{"compound": "amorphous InGaZnO4 of low density (4.75 g/cm³)", "system": "O atom (bonded to 3 In and 1 Ga; to 3 In without the defect; 3.57 Å from the defect) at interstitial H (charge -1; as a hydroxyl; nearest metals Zn at 2.5 Å, In at 2.9 Å, Ga at 3.3 Å, Ga at 3.4 Å and Zn at 3.6 Å)", "method": "r²SCAN", "remark": "not checked against measurements; a learned potential made the glass; it may ionize in a larger cell; metals trap two of the electrons, and in HSE06 such forms are almost never as stable as charge +1; without the cell's charged background, about 0.2 eV higher per unit of positive charge; with the core hole its sign may differ", "initial-state O 1s binding energy relative to the average for oxygen in the defect-free film [eV]": -0.53, "O 1s BE shift (initial state only, same atom, defective minus pristine) [eV]": -0.36}